Calculated properties

rhombohedral Nd7Mo7O30 (space group R-3), temperature: 300 by Boltzmann equation in r²SCAN+U → mean phonon Γ/ω (r2SCAN+U, 300 K) 2.9 %, coherence fraction κC/κL at 300 K (r2SCAN+U, BTE) 30.71 %
cubic Cu3Ge2Si3P6 (space group I-43m) by DFT (r2SCAN) → enthalpy of formation -0.14 eV/atom
rhombohedral MgFe2PdO6 (space group R3) by r²SCAN+U → shear modulus of elasticity 88 GPa, Young's modulus 229 GPa
tetragonal CdBeO2 (space group I-42d) by DFT (r2SCAN) → r2SCAN phonon thermal conductivity in the a direction at 300 K from Boltzmann transport theory 8.99 W/(m·K), component of the lattice thermal conductivity tensor along b at 300 K (DFT-r2SCAN, BTE) 8.99 W/(m·K), r2SCAN BTE lattice thermal conductivity along c at 300 K 8.19 W/(m·K), phonon MFP at 50% of cumulative κL at 300 K from the Boltzmann transport equation with r2SCAN 68.4 nm, average LTC at 300 K excluding isotope scattering, from r2SCAN Boltzmann transport calculations 8.93 W/(m·K), proportion of heat-carrying phonon scattering due to four-phonon interactions in an r2SCAN BTE calculation at 300 K 7.8 %
tetragonal InPS4 (space group I-4) by r²SCAN+rVV10 → density ρ 3.16 g/cm³, E_hull (compound itself excluded from the hull) 1 meV per atom, atomization energy per atom 3.58 eV/atom; vs expt.: density 3.177 g/cm³ (tetragonal, calculated from X-ray cell)
orthorhombic KBaSr2Ca4Nb8O24 (space group Pmmm) by DFT (r2SCAN) → V/N 12.8 Å³ per atom
orthorhombic dinickel silicide (Ni2Si) (space group Pnma) by DFT (r2SCAN) → density ρ 7.56 g/cm³, E_hull (compound itself excluded from the hull) -44 meV per atom, atomization energy per atom 5.19 eV/atom, density of states at the Fermi level 0.47 per eV per atom; vs expt.: density 7.4 g/cm³ (300 K)
rhombohedral LuBiO3 (space group R-3), carriers: electrons by full matrix elements in PBEsol, on HSE06's bands → μn computed using full matrix elements 27 cm² V⁻¹ s⁻¹